DFT results

When GeRuO4 (100) (No. 65) is calculated with r2SCAN, the work function is 5.79 eV.
We ran r2SCAN on Y2GeSi (20-1) (No. 11) and found that its work function is 3.05 eV.
When CsSc2ThTe2 (001) (No. 123) is calculated with r2SCAN, the work function is 2.03 eV.
We ran r2SCAN on CsCl-type IrAl (211) and found that its work function is 4.86 eV.
When Fe3Ga2 (110) (No. 139) is calculated with r2SCAN, the work function is 4.77 eV.
When the (0001) surface of YGaTe (P-3m1) is calculated with r2SCAN, the work function is 5.70 eV.
We ran r2SCAN on Sc4Ag3Ga (113) (No. 123) and found that its work function is 3.63 eV.
When La2FePd6 (311) (No. 225) is calculated with r2SCAN, the work function is 3.67 eV.
When W2SiB2 (111) (No. 59) is calculated with r2SCAN, the work function is 4.57 eV.
When CuNi2Te2 (010) (No. 25) (without spin polarization) is calculated with r2SCAN, the work function is 4.60 eV.
When VGeSi (001) (No. 129) is calculated with r2SCAN, the work function is 4.22 eV.
When ScNi3Cu2 (110) (No. 198) is calculated with r2SCAN, the work function is 4.05 eV.
We ran r2SCAN on NiCuSb2 (10-11) (No. 164) (without spin polarization) and found that its work function is 4.55 eV.
We ran r2SCAN on the (010) surface of CoNi2B (Pnma) and found that its work function is 4.37 eV.
When TiNiAu (112) (No. 129) (without spin polarization) is calculated with r²SCAN+rVV10, the work function is 3.81 eV.
When hP16-WB3 (11-22) is calculated with r2SCAN, the work function is 4.83 eV.